(30-32) hexagonal ZrCoSn surface (P-62m) by r2SCAN meta-GGA -> electron work function 4.1 eV
(10-11) hexagonal LaFe<sub>2</sub>H<sub>6</sub> surface (P6/mmm) by r2SCAN meta-GGA -> electron work function 3.6 eV
(310) tetragonal Zr<sub>4</sub>TaAl<sub>3</sub> surface (I4/mcm) by r2SCAN meta-GGA -> electron work function 3.9 eV
LaRh3PtB (P6/mmm), (10-12) surface by r2SCAN meta-GGA -> electron work function 4.1 eV